First-principles data

With GW (G0W0 from PBE), we obtain for Al2O3 [R-3] (-1% uniaxial strain along [0001]) a calculated smallest direct gap of 8.639 eV. As measured, unstrained Al2O3 (sapphire, R-3c) has a band gap of 8.86 eV (perpendicular orientation).

With PBE, we obtain for Gd2MnAlO6 [R-3] (at 8 GPa) a lattice constant a of 5.388 Å, a lattice constant c of 12.76 Å, a density of 7.649 g/cm³, a mean distance to the nearest neighbour of 1.971 Å, a shortest distance from Al to its first shell of neighbours of 1.885 Å and a longest distance from Al to its first shell of neighbours of 1.885 Å.

With r2SCAN, we obtain for Pb2SSe [Pmm2] (remark: doubtful) a hole mass (harmonic mean over directions) of 0.144 m_e.

With SevenNet-0 (machine-learned potential), we obtain for stannite silver zinc tin sulfide a volume of 23.7 Å³ per atom.